{"compound": "BaAu11Zn", "space_group": "C2/m", "method": "DFT (r2SCAN)", "R at λ = 450 nm [%]": 49, "R at λ = 550 nm [%]": 61, "R at λ = 633 nm [%]": 71, "R at λ = 650 nm [%]": 72}
{"compound": "hexagonal Ge6ScV6", "space_group": "P6/mmm", "method": "DFT (r2SCAN)", "R at λ = 450 nm [%]": 44, "R at λ = 550 nm [%]": 46, "R at λ = 633 nm [%]": 50, "R at λ = 650 nm [%]": 51}
{"compound": "monoclinic Au4Bi5Mg", "space_group": "C2/m", "method": "r2SCAN+rVV10", "R at λ = 450 nm [%]": 63, "R at λ = 550 nm [%]": 64, "R at λ = 633 nm [%]": 65, "R at λ = 650 nm [%]": 66}
{"compound": "TiRh6Al", "space_group": "P4/mmm", "method": "DFT (r2SCAN)", "R at λ = 450 nm [%]": 66, "R at λ = 550 nm [%]": 68, "R at λ = 633 nm [%]": 69, "R at λ = 650 nm [%]": 69}
{"compound": "monoclinic AgAu3Sr2", "space_group": "Cm", "method": "DFT (r2SCAN)", "R at λ = 450 nm [%]": 54, "R at λ = 550 nm [%]": 55, "R at λ = 633 nm [%]": 46, "R at λ = 650 nm [%]": 44}
{"compound": "orthorhombic CHf3Ni", "space_group": "Cmcm", "method": "DFT (r2SCAN)", "R at λ = 450 nm [%]": 41, "R at λ = 550 nm [%]": 53, "R at λ = 633 nm [%]": 58, "R at λ = 650 nm [%]": 59}
{"compound": "tetragonal Mg2Pd2Sn", "space_group": "P4/mbm", "method": "DFT (r2SCAN)", "R at λ = 450 nm [%]": 66, "R at λ = 550 nm [%]": 73, "R at λ = 633 nm [%]": 76, "R at λ = 650 nm [%]": 77}
{"compound": "Y2In3Sn", "space_group": "Pmm2", "method": "DFT (r2SCAN)", "R at λ = 450 nm [%]": 58, "R at λ = 550 nm [%]": 63, "R at λ = 633 nm [%]": 65, "R at λ = 650 nm [%]": 66}